Computed values

polar orthorhombic (Pca21) ZrO$_{2}$ with In on 6.25% of the cation sites and compensating vacancies on 1.56% of the O sites, uniform switching through the tetragonal structure, (111) film, ε$_{biax}$ = 0%, one quasirandom Zr$_{30}$In$_{2}$O$_{63}$ cell | HSE06 on r2SCAN+rVV10 geometries | computed band gap (at the transition state) 5.0 eV
m-Hf$_{0.5}$Zr$_{0.5}$O$_{2}$ ($\bar{1}$11) slab in vacuum (P21/c, 6 cation layers), Hf and Zr in alternate planes, with 2 H2O taken up on each face, doped with 1 Ge for Hf per 44 Å² cell, dopants in the middle layers | r2SCAN+rVV10 (remark: not checked against measurements) | mean effective coordination number of Ge 5.6 | mean bond length of Ge 1.925 Å | mean Bader charge of Ge 2.50 e | mean change in the bond vectors far from the dopants 0.04 Å
Ga(C$_{2}$H$_{5}$)(CH$_{3}$)$_{2}$ + Al(CH$_{3}$)$_{3}$ → Ga(CH$_{3}$)$_{3}$ + Al(C$_{2}$H$_{5}$)(CH$_{3}$)$_{2}$ (gas-phase ligand exchange) | r2SCAN-D4//ωB97X-D3(BJ) (remark: not checked against measurements) | reaction enthalpy at 298 K 3.8 kJ/mol
gaseous Pt(vtms)(CO)2, name: dicarbonyl(vinyltrimethylsilane)platinum | PBE0-D3(BJ)//ωB97X-D3(BJ) (remark: not checked against measurements) | vertical ionization energy 8.70 eV | adiabatic ionization energy 8.06 eV | vertical electron affinity 0.45 eV | adiabatic electron affinity 0.66 eV | anion vertical detachment energy 0.81 eV
non-crystalline InGaZnO$_{4}$ formed by cooling at 3 kelvin per picosecond, In atom (with a share of the trapped electrons; neighbours O at 2.18, 2.21 and 2.24 Å; nearest metal Ga at 2.66 Å; 1.88 Å from the defect) at an O vacancy holding one H (charge -1; as H on metal; the missing O was bonded to 1 In, 1 Ga and 1 Zn; nearest metals Ga at 1.6 Å, In at 1.9 Å, Zn at 1.9 Å, Ga at 3.2 Å and In at 3.5 Å) | LAK on r2SCAN geometries (remark: such values missed their lab check, which had only other elements; a learned potential made the glass; metals trap two of the electrons, and in HSE06 such forms are almost never as stable as charge +1; includes a lasting rearrangement of the glass; the sign means little, as η is near 1) | quadrupole coupling C_Q of ¹¹⁵In -323 MHz | field-gradient asymmetry η 0.88
BAs (F-43m) with Te on 6.25% of the As sites (2.3×10²¹ cm⁻³), periodic array of neutral dopants, at the undoped r2SCAN lattice, no spin-orbit coupling | LAK on r2SCAN geometries (remark: not checked against measurements) | shift of the valence band edge on doping (aligned at the host's cores) -0.101 eV | spectral weight kept by the valence band edge 99 % | share of the valence band edge on Te 4.2 % | shift of the conduction band edge on doping (aligned at the host's cores) -0.180 eV | spectral weight kept by the conduction band edge 99 % | share of the conduction band edge on Te 10 %
dissociation of adsorbed HCOOH into adsorbed HCOO and H on (CH$_{3}$)$_{3}$CN-precovered Mo(321) (3.0 (CH$_{3}$)$_{3}$CN per nm²), slab cell with a surface area of 1.67 nm² | harmonic transition-state theory on RPBE//rev-vdW-DF2 (remark: the layer has a lower arrangement that the search missed; counts from the reactant's rearranged layer; the search may have missed a lower arrangement of the layer; any barrier to entering the layer is left out) | log10 of the reaction probability per collision from the gas (300 °C, if the layer doesn't block it) -10.6
ZB indium(III) phosphide, P$_\text{In}$–Be$_\text{In}$, charge +1, Cs symmetry, local vibrational mode: the 7th highest of 14 found about its light atoms, mostly of atoms other than the defect's Be and P, in a phonon gap | DFT (r2SCAN) (remark: its lab check passed, but had no case like this; further local modes may be missing; the cell may be too small) | harmonic wavenumber 264 cm-1
zincblende gallium(III) arsenide, Sc$_\text{Ga}$ center, charge 0, atom: Ga with 4 As at 2.44 to 2.46 Å, 4.0 Å from the defect | PBEsol ΔSCF on r2SCAN geometries (remark: such values missed their lab check, which had only other elements; one k-point can split like atoms by about 0.3 eV) | core-level Ga 2p binding-energy shift (relative to the perfect crystal) 0.00 eV
HZO in No. 7, Y$_\text{Zr}$–Ta$_\text{Hf}$, polar orthorhombic phase, Hf and Zr in alternate (001) planes, charge +1, spin 1/2, about C1 symmetry, nucleus: Y with 8 O at 2.19 to 3.02 Å, part of the defect, 2.38 Å from the atom with the most spin | r2SCAN on HSE06 geometries (remark: a lower, rearranged state exists) | net spin on the atom (in its Voronoi cell) -0.002 electrons
SrTiO$_{3}$ in non-crystalline form, reaction Ti-O + NH3 → Ti-NH2 + H-O of one molecule with one Ti-O bond, single site picked for low TS energy, d(Ti–O) = 1.77 Å, attacked Ti coordination 5 O, leaving O coordination 1 Ti + 3 Sr, angles to the bond at that O = 91°, 100°, 147° | transition-state theory on r2SCAN+rVV10 (remark: not checked against measurements; a learned potential made the glass; other bonds change too; the search is unsure in glasses with a metal; includes the molecule's move from another atom, where it may react more easily; the attacked bond doesn't fully break; no tunnelling or back reaction) | log10 of the rate constant in s⁻¹ (once the molecule is beside the bond, 400 °C) 11.7 | log10 of the rate constant in s⁻¹ (once the molecule is beside the bond, 900 °C) 12.3
BP (F-43m) with Sn replacing 1.56% of the B atoms (6.7×10²⁰ cm⁻³), periodically repeated neutral dopants, lattice constants fixed at the undoped r2SCAN values, no SOC | HSE06 on r2SCAN geometries (remark: this method missed its lab check) | optical effective mass (undoped host with as many electrons in rigid bands) 0.371 m_e | unscreened plasma energy (undoped host with as many electrons in rigid bands) 1.58 eV
TiF adsorbed on Al-terminated γ-TiAl(110) precovered with 17.5 Al per nm², 1.37 nm² cell | rev-vdW-DF2 (remark: this method missed its lab check on clean surfaces) | formation energy (against Ti(s), HF(g) and H2(g)) -1.62 eV | change in adsorption energy from the clean surface (positive if weaker) 0.02 eV
amorphous In-Ga mixed oxide with a molar In-to-Ga ratio of 1:1, O atom (bonded to 2 In and 1 Ga at 2.00 to 2.13 Å), melt-quench model no. 7, without defects | HSE06 on r2SCAN geometries (remark: such values missed their lab check; a learned potential made the glass) | quadrupole coupling C_Q of ¹⁷O 3.87 MHz
amorphous In-Zn mixed oxide with a molar In-to-Zn ratio of 1:1, Zn atom (bonded to 4 O; 2.99 Å from the defect) at an O vacancy (charge 0; the missing O was bonded to 2 In and 2 Zn; nearest metals In at 1.4 Å, Zn at 1.7 Å, In at 2.6 Å, Zn at 2.7 Å and Zn at 3.0 Å) | DFT (r2SCAN) (remark: not checked against measurements; a learned potential made the glass; it may ionize in a larger cell; with the core hole its sign may differ) | initial-state Zn 1s binding-energy shift (relative to its element's mean in the defect-free film) -0.25 eV | initial-state Zn 1s binding-energy shift (relative to the same atom without the defect) 0.17 eV
the reaction cyclo[C(CH3)N(CH3)SiHN(CH3)]* → cyclo[C(CH3)N(CH3)SiN(CH3)]* + H* on Ni(111) | harmonic transition-state theory on r2SCAN+rVV10//rev-vdW-DF2 (remark: the same calculation in rev-vdW-DF2 missed its lab check on barriers; the barrier may be far too high, as the top wasn't joined to the reactant; no saddle, as the path falls straight to the products) | log10 of the forward rate constant in s⁻¹ (200 °C) 9.2 | log10 of the forward rate constant in s⁻¹ (300 °C) 9.6 | log10 of the forward rate constant in s⁻¹ (400 °C) 10.0 | log10 of the backward rate constant in s⁻¹ (300 °C, per site at unit coverages) 5.8
Ti 3-atom cluster on dimerized Si(100)-(2×1) carrying a single H on every dimer atom, lowest-energy isomer located, incl. any surface reaction | r2SCAN+rVV10 (remark: this method missed its lab check; an atom lies within the surface; it reacts with the surface, and a lower structure may well be missing) | binding energy per atom against isolated adatoms (positive if bound) 0.99 eV
YAl$_{3}$N$_{4}$ in No. 8, Pb$_\text{Al}$ center, ordered-alloy cell, site 2a, N coordination number 4, mean interatomic distance to these N atoms 1.96 Å | hybrid DFT (HSE06) (remark: a charge may not be stable; a further charge may be stable; this method missed its lab check) | lowest stable charge -3 e
N$_{2}$O* → N$_{2}$* + O* on Ru(0001) with 3.1 Me-amd per nm², 1.59 nm² cell, Me-amd: N,N'-dimethylacetamidinate | optB88-vdW//rev-vdW-DF2 (remark: the same calculation in rev-vdW-DF2 missed its lab check on clean surfaces' barriers; the saddle has no imaginary mode on a rigid slab; the saddle is mainly another motion than the bond's breaking; the clean surface's cell may differ in width) | energy of the transition state less that on the clean surface, both relative to the gas 0.10 eV
hydroxylated monoclinic HfO$_{2}$ ($\bar{1}$11) facet with 2.3 terminal OH and 2.3 μ-OH groups per nm², surface Hf atom (bonded to 6 O, and to Cl of the adsorbate; 1.5 Å below the adsorbate-free surface's top heavy atom; one of 2 alike) beside reacted SiMe2Cl2 (split into C2H6ClSi (on Hf and O) and Cl (on Hf)), surface coverage 0.76 nm⁻² | HSE06 ΔSCF on r2SCAN+rVV10 geometries (remark: its lab check passed, but had no case like this; other products may be lower; less sure for a transition metal in a compound) | core-level Hf 4f7/2 binding-energy shift (relative to the substrate's own line) 0.10 eV
gaseous Fe(iPr-amd)2, name: bis(N,N'-diisopropylacetamidinato)iron | binary-encounter-Bethe (BEB) theory on G0W0 levels//ωB97X-D3(BJ) (remark: not checked against measurements) | electron-impact ionization rate coefficient (Maxwellian electrons, kT = 2 eV) 2.2e-15 m³/s | electron-impact ionization rate coefficient (Maxwellian electrons, kT = 3 eV) 1.4e-14 m³/s | electron-impact ionization rate coefficient (Maxwellian electrons, kT = 5 eV) 8.4e-14 m³/s | electron-impact ionization rate coefficient (Maxwellian electrons, kT = 10 eV) 4.2e-13 m³/s
bond scission in Al(CH$_{3}$)$_{3}$* to give Al(CH$_{3}$)$_{2}$* and CH$_{3}$* on Al-terminated Al$_{3}$Ti(110) with a pre-existing Br adlayer of 8.6 atoms per nm², slab cell with a surface area of 1.4 nm² | RPBE//rev-vdW-DF2 (remark: the surface itself rearranges; the layer rearranges into a lower form than its reference; an adsorbed state may be short-lived; it may split as it lands; the layer has a lower arrangement that the search missed; counts from the reactant's rearranged layer; the top may be too high, as its layer is in a higher form than the reactant's; may include a further rebuilding of the surface; the reactant is unbound in this method, so this means little) | activation barrier from the adsorbed reactant 1.17 eV
otherwise H-covered diamond(110), reaction B(CH3)3(g) → B(CH3)2* + CH3* (dissociative adsorption) at two bonded surface atoms (bare C and bare C), 1.07 nm² cell | RPBE//r2SCAN+rVV10 (remark: not checked against measurements) | adsorption energy before reaction (negative if bound) 0.28 eV | reaction energy (from the separated reactants to the product) 0.92 eV
Ge$_{4}$SeS$_{3}$ in No. 2, La$_\text{Ge}$ center, ordered alloy, Wyckoff position 2i, coordinated by 3 S at an average distance of 2.44 Å | hybrid DFT (HSE06) (remark: a further charge may be stable; this method missed its lab check) | highest stable charge 1 e | lowest stable charge 0.00 e